DFT results

zinc blende mercury(II) sulfide, (110)-oriented surface, 10.4 Å film | WC | EA 4.54 eV
Zr2SnPtS8 (No. 12) | PBE+D3(BJ) | mean bond length at the Pt site for 6-fold coordination 2.430 angstrom | mean bond length at the Sn site for 6-fold coordination 2.574 angstrom
As2Te3 (diarsenic tritelluride) (No. 12), neutral V_Te (site 1 of 3), 30-atom cell, Te-rich | PET-OMat-S (machine-learned potential) (remark: doubtful: it includes the strain energy of another functional's geometry) | energy of formation 1.00 eV
hexagonal alpha-dialuminum trisulfide, neutral V_Al (5-fold site), 30-atom cell | GGA-PBE | average displacement of first-nearest-neighbor atoms away from the defect site -0.064 angstrom | max. displacement of host atoms 0.927 angstrom
AgAl (R-3m), neutral Ag vacancy, 32-atom cell | GGA-PBE | average displacement of first-nearest-neighbor atoms away from the defect site -0.041 angstrom | max. displacement of host atoms 0.050 angstrom
MoAlB MAB phase (No. 63), (001)-oriented surface, 4.6 Å film | r²SCAN (remark: doubtful: it includes the strain energy of another functional's geometry) | surface energy σ 2.92 J/m2
Ga3Al3NAs5 (No. 25), neutral V_Ga (site 1 of 3), 24-atom cell | GGA-PBE | average displacement of first-nearest-neighbor atoms away from the defect site 0.052 angstrom | max. displacement of host atoms 0.346 angstrom
CrB-type BaPb (Cmcm), (001) surface, 12.0 Å film | AM05 | near-Fermi-level density of states (DOS, window half-width ≈ 0.2 eV) 0.677 states/eV per atom
CoAgCu2 (No. 123) | PET-OMat-S (machine-learned potential) | elastic constant C44 64.96 GPa | Voigt-Reuss-Hill Poisson ratio ν_VRH 0.346 | polycrystalline longitudinal elastic wave velocity vl 4.556 km s⁻¹ | isotropic aggregate VS 2.213 km s⁻¹ | θD from the mean sound velocity 313.8 K
beta-trisilicon tetranitride (No. 176), (0001)-oriented surface, 4.4 Å film | LDA | ionization potential (IP) 6.00 eV
ordered Sn0.2Ge0.8Se0.2Te0.8 (No. 8), neutral V_Te (site 4 of 4), 30-atom cell | rev-vdW-DF2 | computed gap between the highest occupied and lowest unoccupied levels 0.000 eV
AuCuAl2 (P21/m), (100) surface, 18.6 Å film | LDA | WF 4.69 eV
ordered Sb2Se1.5Te1.5 (No. 31), atomically thin sheet, 1 layer | HSE06@PBE | ionization potential (IP) 4.59 eV
ZnGeAsP (No. 24) | PBE+D3 | E_form -0.16 eV atom⁻¹
YSc3InN5 (No. 44), (010)-oriented surface, 9.2 Å film | GGA-PBEsol | ionization potential (IP) 3.83 eV
wurtzite aluminum monophosphide (No. 186), (10-10)-oriented surface, 13.5 Å film | LAK (remark: doubtful: it includes the strain energy of another functional's geometry) | surface energy σ 0.97 J/m2